First-principles data

* low-density amorphous InGaZnO4 (5.53 g/cm³), Ga atom (neighbours O at 1.80, 1.81, 1.84 and 1.95 Å; nearest metal Zn at 3.06 Å; 2.32 Å from the defect) at interstitial H (charge +1; as a hydroxyl; nearest metals Ga at 2.3 Å, Zn at 2.6 Å, Zn at 2.9 Å, Zn at 3.6 Å and Zn at 3.6 Å): HSE06 ΔSCF on r2SCAN geometries (remark: not checked against measurements; a learned potential made the glass; includes a lasting rearrangement of the glass; without the cell's charged background, about 0.2 eV higher per unit of positive charge) Ga 2p core-level binding energy shift relative to the Ga average in the defect-free film -0.04 eV